compound, symmetry, functional, volume [Å³/atom]
ZrTiSi4, C2/m, MACE-MPA-0 (machine-learned potential), 15.5